Calculated properties

Task: estimate the HSE06 result for Ga on Si's site next to interstitial H in alpha-quartz SiO2 (space group P3221) (charge -1, spin 1/2, about C1 symmetry, nucleus: O with 1 Si at 1.57 Å and 1 Ga at 1.82 Å, 1.82 Å from the atom with the most spin) (remark: this charge is never the stable one).
Answer: net p spin on the atom (in its PAW sphere) 0.048 electrons

Q: What does HSE06 give for the V_Al–Cl_O complex in sapphire (Al2O3) (charge +1, spin 1/2, about C1 symmetry, nucleus: O with 4 Al at 1.87 to 2.00 Å, 2.33 Å from the atom with the most spin) (remark: the ground state is unsure)?
A: The net p spin on the atom (in its PAW sphere) is 0.057 electrons.

Task: estimate the HSE06 result for a vacancy of Ga in beta-Ga2O3 (space group C2/m) (charge +2, spin 3/2, on the Ga site with 4 O at a mean 1.84 Å, about C1 symmetry, nucleus: O with 2 Ga at 1.98 to 2.00 Å, with the most spin) (remark: a lower, rearranged state exists; the state is in doubt; the ground state is unsure).
Answer: net p spin on the atom (in its PAW sphere) 0.741 electrons

Task: estimate the HSE06 result for the Fe_Hf defect in monoclinic HfO2 (charge 0, spin 2, about C1 symmetry, nucleus: O with 1 Fe at 2.02 Å and 2 Hf at 2.06 to 2.12 Å, 2.02 Å from the atom with the most spin) (remark: the ground state is unsure).
Answer: net p spin on the atom (in its PAW sphere) 0.131 electrons

Q: What does HSE06 give for the N_O defect in orthorhombic Si2N2O (space group Cmc21, #36) (charge 0, spin 1/2, about Cs symmetry, nucleus: N with 3 Si at 1.72 Å, 2.65 Å from the atom with the most spin, mean of 2 alike)?
A: The net p spin on the atom (in its PAW sphere) is 0.037 electrons.

Task: estimate the HSE06 result for the As_Si defect in beta-Si3N4 (charge -2, spin 1/2, about C1 symmetry, nucleus: N with 2 Si at 1.64 Å, 2.46 Å from the atom with the most spin) (remark: this charge is never the stable one).
Answer: net p spin on the atom (in its PAW sphere) 0.078 electrons

Q: What does HSE06 give for the V_O–N_O complex in monoclinic HfZrO4 (space group Pc, #7) (polar orthorhombic phase, Hf and Zr in alternate (001) planes, charge 0, spin 1/2, on the O site with 1 Hf and 2 Zr at a mean 2.11 Å and the O site with 2 Hf and 2 Zr at a mean 2.19 Å, about C1 symmetry, nucleus: O with 2 Zr at 2.06 to 2.13 Å and 1 Hf at 2.14 Å, 2.13 Å from the atom with the most spin)?
A: The net p spin on the atom (in its PAW sphere) is 0.012 electrons.

Task: estimate the HSE06 result for the Cu_Ti defect in rutile TiO2 (charge +2, spin 5/2, about C1 symmetry, nucleus: O with 2 Ti at 1.90 Å and 1 Cu at 1.95 Å, 1.95 Å from the atom with the most spin) (remark: a lower, rearranged state exists).
Answer: net p spin on the atom (in its PAW sphere) 0.126 electrons

Task: estimate the HSE06 result for Sn on In's site next to a vacancy of Ga in InGaZnO4 (space group P2/m) (Ga and Zn ordered in rows, charge -1, spin 1/2, on the In site with 6 O at a mean 2.19 Å, about C1 symmetry, nucleus: O with 2 Ga at 1.90 to 1.91 Å and 1 Zn at 1.99 Å, 2.59 Å from the atom with the most spin).
Answer: net p spin on the atom (in its PAW sphere) 0.031 electrons

Q: What does HSE06 give for the N_i defect in monoclinic ZrO2 (space group P21/c, #14) (charge 0, spin 1/2, about C1 symmetry, nucleus: O with 1 N at 1.38 Å and 3 Zr at 2.18 to 2.35 Å, 1.38 Å from the atom with the most spin) (remark: this charge is never the stable one)?
A: The net p spin on the atom (in its PAW sphere) is 0.165 electrons.

Q: What does HSE06 give for Al on Si's site in HfSiO4 (space group I41/amd) (charge +1, spin 1, about C2 symmetry, nucleus: O with 1 Al at 1.79 Å and 2 Hf at 2.19 to 2.36 Å, with the most spin, mean of 2 alike) (remark: a lower, rearranged state exists)?
A: The net p spin on the atom (in its PAW sphere) is 0.669 electrons.

Q: What does HSE06 give for the V_In defect in bixbyite In2O3 (space group Ia-3, #206) (charge -2, spin 1/2, on the In site with 6 O at a mean 2.19 Å, about C1 symmetry, nucleus: O with 4 In at 2.17 to 2.26 Å, 2.73 Å from the atom with the most spin) (remark: this charge is never the stable one)?
A: The net p spin on the atom (in its PAW sphere) is 0.044 electrons.

Task: estimate the HSE06 result for N on O's site in wurtzite ZnO (space group P63mc) (charge +1, spin 1, about C1 symmetry, nucleus: O with 4 Zn at 1.95 to 1.99 Å, 3.17 Å from the atom with the most spin) (remark: this charge is never the stable one).
Answer: net p spin on the atom (in its PAW sphere) 0.033 electrons

Q: What does HSE06 give for O on C's site next to a vacancy of Si in 3C-SiC (space group F-43m) (3C polytype, charge +1, spin 3/2, about C3v symmetry, nucleus: O with 3 Si at 1.84 to 1.85 Å, part of the defect, 3.5 Å from the atom with the most spin) (remark: a state with opposed spins is lower; not HSE06's ground state)?
A: The net p spin on the atom (in its PAW sphere) is 0.010 electrons.

Task: estimate the HSE06 result for the V_N–V_Al complex in AlN (charge -1, spin 1/2, about Cs symmetry, nucleus: N with 4 Al at 1.85 to 1.91 Å, 1.85 Å from the atom with the most spin, mean of 2 alike, the lower in isotropic coupling's size of 2 such).
Answer: net p spin on the atom (in its PAW sphere) 0.016 electrons

Task: estimate the HSE06 result for interstitial H in BN (space group F-43m) (charge 0, spin 1/2, about C3v symmetry, nucleus: N with 4 B at 1.51 to 1.57 Å, 1.51 Å from the atom with the most spin, mean of 3 alike).
Answer: net p spin on the atom (in its PAW sphere) -0.002 electrons

Q: What does HSE06 give for the H_i–V_Mg complex in MgO (charge 0, spin 1/2, about C4v symmetry, nucleus: O with 5 Mg at 2.14 to 2.23 Å, with the most spin) (remark: HSE06, which gave the structure, may spread the hole too far)?
A: The net p spin on the atom (in its PAW sphere) is 0.621 electrons.